Simulation summary

- reaction Rh(EtCp)(chd)* → Rh(EtCp)* + chd* on Rh(211) precovered with 7.9 NH per nm², 1.78 nm² cell, chd: 1,3-cyclohexadiene: harmonic transition-state theory on rev-vdW-DF2 (remark: this method missed its lab check on clean surfaces' barriers; may be too fast, as any rise to the separated fragments isn't counted) 200 °C forward rate constant, log10(k/s⁻¹) 1.6, 300 °C forward rate constant, log10(k/s⁻¹) 3.3, 400 °C forward rate constant, log10(k/s⁻¹) 4.5
- the reaction Ru(tmm)(CO)3* → Ru(tmm)(CO)2* + CO* on Ru(10-15) precovered with 11.8 H per nm², 1.69 nm² cell, tmm: trimethylenemethane: harmonic transition-state theory on RPBE//rev-vdW-DF2 (remark: a ligand is bound by another atom than usual; may be too fast, as any rise to the separated fragments isn't counted) 200 °C forward rate constant, log10(k/s⁻¹) 13.0, 300 °C forward rate constant, log10(k/s⁻¹) 13.0, 400 °C forward rate constant, log10(k/s⁻¹) 12.9
- CF3C(O)O* → CF2C(O)O* + F* on Ir(111) precovered with 5.8 O/nm², 1.03 nm² surface supercell: harmonic transition-state theory on RPBE//rev-vdW-DF2 200 °C forward rate constant, log10(k/s⁻¹) -13.4, 300 °C forward rate constant, log10(k/s⁻¹) -8.8, 400 °C forward rate constant, log10(k/s⁻¹) -5.5, lg(k_rev/s⁻¹) at 300 °C, site-normalised, unit coverages 1.9
- reaction Mo(CH2CHCH2)Cp(CO)2* → Mo(CH2CHCH2)(CO)2* + (Cp)* on Mo(321) precovered with 10.8 O per nm², 1.67 nm² surface supercell: harmonic transition-state theory on rev-vdW-DF2 (remark: this method missed its lab check on clean surfaces' barriers; an adsorbed state may be short-lived; it may split as it lands; the barrier may be far too high, as the path may not begin at the reactant's lowest pose; the layer rearranges into a higher form than its reference, and a lower one may exist; the path may rise further; only an estimate, as no saddle converged; may be too fast, as any rise to the separated fragments isn't counted) 200 °C forward rate constant, log10(k/s⁻¹) -0.9, 300 °C forward rate constant, log10(k/s⁻¹) 0.7, 400 °C forward rate constant, log10(k/s⁻¹) 1.9